6-atom Sb cluster on the clean buckled-dimer Ge(100)-p(2×2) surface, unreacted adsorbed state by rev-vdW-DF2 (remark: the same calculation in r2SCAN+rVV10 missed its lab check; may include a change of the surface itself) -> E$_{upright}$/heaped − E$_{flat}$ 0.30 eV
supported Ni_6 cluster on 1L PtSe$_{2}$ (1T polytype), unreacted adsorbed state by HSE06+D3(BJ)//r2SCAN+rVV10 (remark: the same calculation in r2SCAN+rVV10 missed its lab check; a larger cell may hold a lower, longer shape; rests on an intact structure that is metastable against reacting with the surface; the program warned about an electronic state; the flat form isn't level) -> E$_{upright}$/heaped − E$_{flat}$ -0.32 eV
a 4-atom Nb cluster on monolayer WS2, unreacted with the surface by DFT (PBEsol) (remark: the same calculation in r2SCAN+rVV10 missed its lab check) -> E$_{upright}$/heaped − E$_{flat}$ -0.89 eV
a 5-atom Mo cluster on bare monoclinic ZrO2(-111), unreacted with the surface by r2SCAN+rVV10 (remark: this method missed its lab check) -> E$_{upright}$/heaped − E$_{flat}$ -0.86 eV